Computed values

Task: estimate the HISS result for N_O in low-density a-InGaZnO$_{4}$ (5.53 g/cm³) (at an O site originally bonded to Zn at 1.96 Å, In at 2.05 Å, In at 2.07 Å) (remark: a learned potential made the glass; not checked against measurements, and a related check on crystals missed; one site in one model; includes a lasting rearrangement of the glass).
Answer: (-/+) transition level below the conduction band 1.47 eV and (-/+) transition level above the valence band 1.82 eV